Simulation summary

formula	space group	functional	D<sub>calc</sub> [g cm⁻³]	energy above the convex hull of competing phases [meV per atom]	cohesive energy (E<sub>coh</sub>) [eV per atom]	density of states at the Fermi level [per eV per atom]
Ti<sub>3</sub>HgN	Pm-3m	DFT-PBE	8.15	-45	5.13	0.76